compound  space group  case  method  remark  result
rhombohedral Lu2SiSe  #166  same cell size and shape as Sc2SiSe  optB86b-vdW  -  density of states within about 0.2 eV of the Fermi level 0.252 states/eV per atom; mean Fermi velocity 5.251 10⁵ m/s
V2MoO6  P-31m  -  MS-PBEl  -  theoretical band gap 0.00 eV
rhombohedral CdHg4Se2Te3  #160  -  HSE06  -  theoretical band gap 0.00 eV
monoclinic NiCoIr6  #12  FM configuration  SOGGA  -  density of states within about 0.4 eV of the Fermi level 1.169 states/eV per atom; spin polarisation near the Fermi level -0.96 %; largest spin moment on one atom 0.871 μB
hexagonal Cu2SrBaSi2  #187  -  r2SCAN  -  density 4.743 g/cm³; mean distance to the nearest neighbour 2.720 Å; lattice constant a 4.127 Å; lattice constant c 38.76 Å; mean distance from the Cu site to its 3 nearest neighbours 2.383 Å
TiSeTe  P21/m  -  HSE06+D3(BJ)  doubtful: it includes the strain energy of another functional's geometry  formation energy -1.03 eV/atom
orthorhombic Mo5Mn  #65  -  r2SCAN  not the ground state  density 9.671 g/cm³; mean distance to the nearest neighbour 2.688 Å; lattice constant a 4.453 Å; lattice constant b 9.352 Å; lattice constant c 4.409 Å; mean distance from the Mn site to its 8 nearest neighbours 2.721 Å
BTe  Fmm2  -  mTASK  -  median energy of the optical transitions 5.971 eV